Formula; Symmetry; Functional; Shear modulus [GPa]; Young's modulus [GPa]
V2InN; No. 194; DFT (PBEsol); 91; 233
CaBe2Ge2; No. 129; r2SCAN meta-GGA; 60; 144
Sr2CoN2; No. 139; r2SCAN meta-GGA; 42; 106
KPd2Sn; No. 166; r2SCAN meta-GGA; 16; 43
YNiSi2; No. 63; r2SCAN meta-GGA; 73; 184
HfSb2; No. 58; r2SCAN meta-GGA; 54; 134
Zr16GaSi7; No. 97; r2SCAN meta-GGA; 91; 221
Mo2SeS3; P63/mmc; r²SCAN+rVV10; 38; 92
Lu2Ni2GaGe3; No. 71; r2SCAN meta-GGA; 59; 152
Y7TaPd40Sn8; No. 139; DFT (PBEsol); 56; 149
KSrFe4As4; No. 123; r2SCAN meta-GGA; 27; 67
LaZnSn; No. 194; r2SCAN meta-GGA; 45; 109
Ba2MnTiO6; No. 166; r²SCAN+U; 78; 198
In3Se4; No. 12; r2SCAN meta-GGA; 15; 38
Sr2RuN2; I4/mmm; r²SCAN+rVV10; 40; 103
Ni6O7; No. 148; r2SCAN meta-GGA; 85; 220
LiSiF5; No. 15; r²SCAN+rVV10; 10; 28
PbIn2S4; C2/m; r2SCAN meta-GGA; 24; 62
PrNiZn; No. 189; r2SCAN meta-GGA; 29; 77
CeNiGa; No. 62; r2SCAN meta-GGA; 31; 80
Ca3Ni4Ge4; No. 217; r2SCAN meta-GGA; 44; 114
TaTe2; No. 194; DFT-LDA; 22; 57
ScPd2Au; Pmmn; r²SCAN+rVV10; 50; 137
Sc11Ir4In9; No. 65; r²SCAN+rVV10; 50; 128